DFT results

compound	space group	case	method	result
Mg2CdSnO4	Pm	-	rev-vdW-DF2	lattice parameter a 3.498 Å; b-axis length 4.037 Å; lattice parameter c 7.400 Å; density 5.519 g/cc; mean nearest-neighbour distance 2.100 Å; conventional-cell β 98.31 deg
Bi2FeAlO6	P4/mmm	under an applied pressure of 12 GPa	GGA-PBE	lattice parameter a 3.738 Å; lattice parameter c 7.535 Å; density 9.410 g/cc; mean nearest-neighbour distance 2.021 Å; shortest Al–neighbor distance in the first coordination shell 1.858 Å; longest Al bond length in the first coordination shell 1.869 Å